tetragonal lithium cyanamide (I4/mmm, #139); r2SCAN+rVV10; bulk modulus 54 GPa
tetragonal AgGa2LiTe4 (I-4, #82); DD-RSH-CAM with spin-orbit coupling; calculated excess of the least direct gap over the band gap by DD-RSH-CAM 0.00 eV
triclinic Ge15S48Si16Zn (P1, #1); r2SCAN+D4; energy of formation -0.56 eV per atom
UIr3 (Pm-3m); DFT-r2SCAN; bulk modulus 274 GPa
orthorhombic B6CLi (Amm2, #38); DFT-r2SCAN; density 2.34 g/cm³; energy above competing phases -35 meV/atom; cohesive energy 6.07 eV/atom
(102)-oriented orthorhombic AgBiS surface (Pnma, #62); DFT-r2SCAN; surface energy 0.32 J/m²
monoclinic S2Sb (C2/m, #12); rev-vdW-DF2; exfoliation energy 24.2 meV/Å²
ZrMoN (P4/nmm), compare: mixture; DFT (LDA); volume in LDA 12.94 Å³ per atom; formation energy in LDA -1.403 eV per atom
hexagonal AcAu4Zn6 (P-6m2, #187); RPBE (remark: −1.80 eV on another face); adsorption energy of OH by RPBE -1.04 eV
Mg24Ni7VO32 (Pm-3m), (100) surface; r2SCAN+U; surface energy 1.11 J/m²
β-brass (CuZn) (Pm-3m, #221), (110) face; RPBE (remark: on (110), next to Cu and Zn); barrier to splitting gaseous N2 in RPBE 4.14 eV; energy of N2's fragments side by side in RPBE 2.89 eV; transition-state energy for splitting N2 in RPBE 4.141 eV
tetragonal CuHg3Se4 (I-42m, #121); r2SCAN+rVV10; energy of formation -0.20 eV per atom
Pb3GeS4 (Pm); DFT-r2SCAN; density 6.66 g/cm³; energy above competing phases 54 meV/atom; cohesive energy 3.56 eV/atom
rhombohedral As2Ge3Te6 (R-3m, #166); r2SCAN+D4; shear modulus 27 GPa; Young's modulus 66 GPa
triclinic AlGa7O12 (P-1, #2); r2SCAN+rVV10; mean electron mass 0.29 electron masses
beta-gallium(II) sulfide (P63/mmc, #194), start: r²SCAN; GW (G0W0 from r2SCAN); calculated band gap 2.73 eV [experiment: band gap = 2.5 eV]
Li6Mg (R-3); r2SCAN+rVV10; density 0.75 g/cm³; energy above competing phases 6 meV/atom; cohesive energy 1.66 eV/atom; states at Fermi level 0.48 per eV per atom
brownmillerite Sr2In2O5 (Ima2); DFT-r2SCAN (remark: no self-trapped carrier was found); hole self-trapping energy 0.00 eV
monoclinic Ca2Li4MgN6Si2 (C2/m, #12); r2SCAN+rVV10; energy of formation -1.19 eV per atom
(131)-oriented orthorhombic Cr5Si surface (Cmmm, #65), no spin; DFT-r2SCAN; work function 4.99 eV
triclinic Cu8GaIr8O48Sr15 (P1, #1); r2SCAN+U; shear modulus 48 GPa; Young's modulus 127 GPa
Ta4NbC4 (I4/m); DFT-PBEsol; volume 12.0 Å³ per atom
rhombohedral CHf2N (R-3m, #166); DFT-PBEsol; bulk modulus 266 GPa
trigonal AlFe6Ga2 (P-3m1, #164); DFT-r2SCAN; net moment 1.64 μB per atom
tetragonal AgCu2Se4Ta (P-42m, #111); a fit to the RPA's screening (on r2SCAN's bands); inverse range of the screening 1.22 Å⁻¹
beta-molybdenum monoboride; DFT-r2SCAN; resistivity at 300 K 12.7 μΩ cm [experiment: resistivity = 25 μΩ cm (β, rhombic)]
monoclinic CaCrO8P2 (C2/m, #12); r2SCAN+U; density 3.34 g/cm³; energy above competing phases 13 meV/atom
(11-20)-oriented rhombohedral AsBSi2 surface (R3m, #160); r2SCAN+rVV10; surface energy 1.48 J/m²
HfTiB4 (P6/mmm); DFT-r2SCAN; shear modulus 259 GPa; Young's modulus 582 GPa
CaNi (R-3m), (0001) surface; RPBE; adsorption energy of H by RPBE -0.463 eV; adsorption energy of CO by RPBE -0.39 eV; adsorption energy of H less that of CO by RPBE -0.08 eV
ScAu2 (I4/mmm); r2SCAN+rVV10; volume 18.1 Å³ per atom
tetragonal Ag16Al7B8O32Sb (I-4, #82); DFT-HSE06; calculated band gap 1.18 eV